DFT results

## In solute atom at the [1-10]-axis Σ11 symmetric tilt CSL boundary on the (113) plane of fcc Cu, on the most open Cu site of the GB, 1 solute/0.85 nm²
DFT-r2SCAN results
remark: this method missed its lab check
solute segregation energy, referenced to a substitutional site in bulk Cu (negative values favour segregation): -0.38 eV

## bcc-W(110)/B1-TiN(001)/bcc-W(110) trilayer with 2 atomic layers of TiN, bottom/middle/top, surface cell ratio 15:12:15, ε_max = 2.2%, in-plane rotation of close-packed rows between adjacent crystals 8° (lower interface), 8° (upper interface)
PBEsol + spin-orbit coupling + Landauer transport results
remark: the same calculation in r2SCAN missed its lab check on sharp joins of pure metals; an idealized interface
area-specific resistance: 2.37 fΩ m²
mean electron reflection probability: 64.0 %
Landauer conductance per unit area: 0.2698 ×10¹⁵ S/m²

## (11-20) slab in vacuum with 10 cation layers cleaved from bulk wurtzite AlN (space group P6_3mc), 3 H2O adsorbed on each surface per 27 Å² cell
one-shot HSE06 on r2SCAN+rVV10 orbitals and geometries results
remark: not checked against measurements; sensitive to the arrangement of H; the k-mesh can miss a band edge
average ionization potential of the two surfaces: 6.38 eV
χ (mean of both faces): 1.14 eV
calculated band-gap energy (counting any surface states): 5.24 eV

## silicon dangling bond back-bonded to three silicon atoms near the interface of Al2O3 with Si(001), 0.5 Å into the Si from interface 2, the lower (001) face of Si against Al2O3, total charge 0, reaction: Si• + H2O → Si-OH + H
DFT-r2SCAN results
remark: one path at one site in one model; the released atom ends up bonded, not free; the start was held apart, and is no minimum; the path dips below its start; not checked against measurements
forward energy barrier: 0.82 eV

## product complex of the gas-phase reaction Al(CH3)3 + Si(OH)3(Si(OH)3) → Al(Si(OH)3)(CH3)2 + Si(OH)3(CH3), singlet; second reactant: a molecular model of an oxygen vacancy, which is an Si-Si bond; surface modeled: silica
ωB97X-D3(BJ) results
Al–C separation for the bond that undergoes scission in the reaction: 4.73 Å
Mayer bond order of the Al–C bond broken in the reaction: 0.00
bond length d_Si–Si of the cleaving bond: 3.69 Å
bond order (Mayer) of the cleaving Si–Si bond: 0.00
Al-Si internuclear distance for the bond formed in going from reactants to products: 2.48 Å
bond order (Mayer) of the Al–Si bond formed on going from reactants to products: 0.80

## bare monoclinic ZrO2(-111), ordered monolayer of the thiol C12H10S (R-SH → RS* + H*, R = biphenyl-4-yl, H* on a surface anion), 4.51 molecules per nm², 2 per cell
rev-vdW-DF2 results
remark: this kind of calculation missed its lab check; such changes were mostly too negative; protons moved, so the layer isn't quite the equation's product
work function shift relative to the uncoated surface, from the vacuum potential step in the absence of band bending: -1.03 eV

## gaseous RhH(EtCp)(SiH3)(CO)
ωB97X-D3(BJ) results
electric dipole magnitude: 3.22 D

## amorphous 10:1:1 indium-gallium-zinc oxide, O atom (bonded to 4 In; to 3 In without the defect; 3.68 Å from the defect) at interstitial H (charge +1; as a hydroxyl; nearest metals In at 2.7 Å, In at 2.7 Å, In at 2.8 Å, In at 2.8 Å and In at 2.9 Å)
DFT-r2SCAN results
remark: such values missed their lab check; a learned potential made the glass
¹⁷O NMR quadrupolar coupling parameter C_Q: 1.51 MHz
asymmetry η_Q of the quadrupole coupling tensor: 0.86

## amorphous InGaZnO4 of low density (4.75 g/cm³), O atom (of a hydroxyl; neighbours In at 2.13 Å (which has 5 O), In at 2.14 Å (6 O); H at 0.965 Å; 0.96 Å from the defect) at interstitial H (charge +1; as a hydroxyl; nearest metals In at 2.6 Å, In at 2.7 Å, Zn at 3.0 Å, Zn at 3.6 Å and Zn at 3.8 Å)
LAK on r2SCAN geometries results
remark: such values missed their lab check; a learned potential made the glass
¹⁷O NMR quadrupolar coupling parameter C_Q: -7.03 MHz
asymmetry η_Q of the quadrupole coupling tensor: 0.78

## bromine-exchanged hydroxylated α-Al2O3(0001) (15.3 bridging OH nm⁻², 10.2 nm⁻² of them replaced by Br), reaction OH(surface) + HBr(g) → Br(surface) + H2O(g), surface unit cell of 1.37 nm²
rev-vdW-DF2//r2SCAN+rVV10 results
remark: not checked against measurements; a rebuilt layer, which a real surface needn't reach
mean differential reaction energy over the range from zero to this coverage: 0.46 eV
average reaction energy from 5.1 per nm² to this coverage: 0.56 eV

## bare NiSi (010) substrate (Pnma axes, b < a, c), Si atom (bonded to 3 C and Cl) of intact adsorbed SiMe3Cl, 0.89 nm⁻² coverage
r2SCAN+rVV10 results
remark: the thin slab distorts; the surface is metastable, as it has a lower form; at best metastable, as a reacted form is lower
shortest Si–C bond length: 1.85 Å
d_max(Si–C): 1.86 Å
r(Si-Cl): 2.13 Å
vertical offset Δz from the highest non-H atom of the pre-adsorption surface: 3.8 Å

## breaking of the Si–C bond in Si(CH2SiH3)2F-CH2SiH3 (model cluster for SiC or SiCO) by aqueous HF, extra explicit waters: 3, etchant: 1 M, mechanism: associative
ωB97M-V/C-PCM//B3LYP-D4 results
remark: this method missed its lab check; the change with temperature is unreliable
log10(k_Eyring/s⁻¹) per bond at 80 °C with 1 mol/L etchant: -14.0